Computed values

At the LDA level, cubic Sr2Ir (space group Fm-3m) shows a bulk modulus of 48 GPa.

At the LDA level, trigonal H2As2ZrO6 (space group P-3) shows a bulk modulus of 35 GPa.